AgSn5 [Cmmm] was studied in DFT-r2SCAN, where its resistivity times mean free path along worst axis equals 17.2 ×10⁻¹⁶ Ω m².
Within DFT-r2SCAN, KHg2F7 [Cmmm] is found to have a resistivity times mean free path along worst axis of 141 ×10⁻¹⁶ Ω m² and a spin polarisation of current of -34 %.
Pd3ScO6 [Cmmm] was studied in DFT-r2SCAN, where its resistivity times mean free path along worst axis equals 109 ×10⁻¹⁶ Ω m².
Within DFT-r2SCAN, AgSn4 [P4/nbm] is found to have a resistivity times mean free path along worst axis of 12.0 ×10⁻¹⁶ Ω m².
Within DFT-r2SCAN, Mn2Ni9As [P4/mmm] is found to have a resistivity times mean free path along worst axis of 14.5 ×10⁻¹⁶ Ω m² and a spin polarisation of current of 68 %.
Within r2SCAN+rVV10, In2GaSnSe6 [C2/c] is found to have a resistivity times mean free path along worst axis of 295 ×10⁻¹⁶ Ω m².
Within DFT-r2SCAN, AcPdPtO6 [P-31c] is found to have a resistivity times mean free path along worst axis of 43.9 ×10⁻¹⁶ Ω m² and a spin polarisation of current of -68 %.
LaYS2 [P4/mmm] was studied in DFT-r2SCAN, where its resistivity times mean free path along worst axis equals 11.2 ×10⁻¹⁶ Ω m².
Within DFT-r2SCAN, Fe4CoNi7 [P-1] is found to have a resistivity times mean free path along worst axis of 11.2 ×10⁻¹⁶ Ω m² and a spin polarisation of current of 84 %.
Hf2Rh2Al [Immm] was studied in DFT-r2SCAN, where its resistivity times mean free path along worst axis equals 25.0 ×10⁻¹⁶ Ω m².
Within DFT-r2SCAN, BaPd4In6 [P-6m2] is found to have a resistivity times mean free path along worst axis of 25.0 ×10⁻¹⁶ Ω m².
Within DFT-r2SCAN, Y3P2Se [P-3m1] is found to have a resistivity times mean free path along worst axis of 56.7 ×10⁻¹⁶ Ω m².
Zr3Ag2Ga4 [C2/m] was studied in DFT-r2SCAN, where its resistivity times mean free path along worst axis equals 26.4 ×10⁻¹⁶ Ω m².
SrAg12 [I4/mmm] was studied in DFT-r2SCAN, where its resistivity times mean free path along worst axis equals 14.1 ×10⁻¹⁶ Ω m².
Hf2BSe [R-3m] was studied in DFT-r2SCAN, where its resistivity times mean free path along worst axis equals 93.7 ×10⁻¹⁶ Ω m².
Y2Pt4CuSi3 [P-4m2] was studied in DFT-r2SCAN, where its resistivity times mean free path along worst axis equals 35.0 ×10⁻¹⁶ Ω m².
Within DFT-r2SCAN, BaMg2PtGa [I4mm] is found to have a resistivity times mean free path along worst axis of 16.7 ×10⁻¹⁶ Ω m².
Y6Ga2Al [Immm] was studied in DFT-r2SCAN, where its resistivity times mean free path along worst axis equals 113 ×10⁻¹⁶ Ω m².
PtAuSb [C2/m] was studied in DFT-r2SCAN, where its resistivity times mean free path along worst axis equals 20.8 ×10⁻¹⁶ Ω m².
Within DFT-r2SCAN, Mg5PdPt4 [P4/mmm] is found to have a resistivity times mean free path along worst axis of 13.9 ×10⁻¹⁶ Ω m².
ScOsB2 [Pnma] was studied in DFT-r2SCAN, where its resistivity times mean free path along worst axis equals 33.9 ×10⁻¹⁶ Ω m².
Zr2TiNbO [P4/mmm] was studied in DFT-r2SCAN, where its resistivity times mean free path along worst axis equals 12.1 ×10⁻¹⁶ Ω m² and its spin polarisation of current equals 1 %.
Within DFT-r2SCAN, Ti2TaMo3 [Cmmm] is found to have a resistivity times mean free path along worst axis of 5.89 ×10⁻¹⁶ Ω m².
Within r2SCAN+rVV10, RhAuBi4 [P4/mmm] is found to have a resistivity times mean free path along worst axis of 17.0 ×10⁻¹⁶ Ω m².
Zr6NbZn5 [Immm] was studied in DFT-r2SCAN, where its resistivity times mean free path along worst axis equals 19.8 ×10⁻¹⁶ Ω m².
Within DFT-r2SCAN, TiTaMo [C2/m] is found to have a resistivity times mean free path along worst axis of 14.1 ×10⁻¹⁶ Ω m².
Within DFT-r2SCAN, Mg2PdCuGa4 [Amm2] is found to have a resistivity times mean free path along worst axis of 22.0 ×10⁻¹⁶ Ω m².
UFeAl [Amm2] was studied in DFT-r2SCAN, where its resistivity times mean free path along worst axis equals 27.5 ×10⁻¹⁶ Ω m² and its spin polarisation of current equals -64 %.
La2Cu3AuAs4 [P-4m2] was studied in DFT-r2SCAN, where its resistivity times mean free path along worst axis equals 213 ×10⁻¹⁶ Ω m².
Within DFT-r2SCAN, CoU2S5 [C2/c] is found to have a resistivity times mean free path along worst axis of 206 ×10⁻¹⁶ Ω m² and a spin polarisation of current of 100 %.
Sc2HfAs2 [P4/mbm] was studied in DFT-r2SCAN, where its resistivity times mean free path along worst axis equals 33.7 ×10⁻¹⁶ Ω m².
Within DFT-r2SCAN, La3Zn2 [P4/mmm] is found to have a resistivity times mean free path along worst axis of 66.8 ×10⁻¹⁶ Ω m².